DFT results

formula & symmetry & system & theory & strain along the (0001) plane normal [%] \\
\hline
breithauptite (NiSb) & P63/mmc & +1.5% biaxial strain in the (0001) plane & DFT (PBE) & -1.249 \\
CsBa2AsBr2 & P-6m2 & +1.5% biaxial strain in the (0001) plane & DFT (PBE) & -0.744 \\
Ni$_3$S$_2$ & R32, No. 155 & biaxially strained by -1.5% in the (0001) plane & DFT (PBE) & 1.125 \\
GeBiSb$_3$Te$_7$ & P3m1, No. 156 & biaxially strained by -2.4% in the (0001) plane & rev-vdW-DF2 & 2.729 \\
Mo$_3$WS$_7$Te & P3m1, No. 156 & biaxially strained by -1% in the (0001) plane & PBE+D3(BJ) & 0.355 \\
GaS & R$\bar{3}$m, No. 166 & biaxially strained by -2.4% in the (0001) plane & PBE+D3(BJ) & 1.306 \\
NiCoRuSi$_6$ & P3m1, No. 156 & biaxially strained by +0.75% in the (0001) plane & DFT (PBE) & -0.678 \\
SnInAg$_2$ & P3m1, No. 156 & biaxially strained by -0.8% in the (0001) plane & DFT (PBEsol) & 0.605 \\
Ti$_{12}$BCSi$_4$ & P$\bar{6}$2m, No. 189 & biaxially strained by +0.8% in the (0001) plane & DFT (PBE) & -0.589 \\
Si3As4 & P31c & -2.4% biaxial strain in the (0001) plane & DFT (PBEsol) & 1.374 \\
ordered InSe$_{0.5}$S$_{0.5}$ & P$\bar{6}$m2, No. 187 & biaxially strained by -2% in the (0001) plane & r²SCAN+D3(BJ) & 1.389 \\
Zn$_6$PrLaSi$_4$ & P6/mmm, No. 191 & biaxially strained by -1.2% in the (0001) plane & DFT (PBEsol) & 1.297 \\
Al$_2$LuLaO$_6$ & R32, No. 155 & biaxially strained by +1.2% in the (0001) plane & r2SCAN meta-GGA & -0.550 \\
AlGaInScO$_6$ & R3, No. 146 & biaxially strained by +1.5% in the (0001) plane & DFT (PBE) & -1.089 \\
trigonal ordered WS$_{0.5}$Se$_{0.5}$Te & #156 & -3% isotropic strain within the (0001) plane & r²SCAN+D3(BJ) & 1.314 \\
Na$_3$Cl$_2$Br & P$\bar{6}$m2, No. 187 & biaxially strained by -1.5% in the (0001) plane & DFT (PBEsol) & 0.659 \\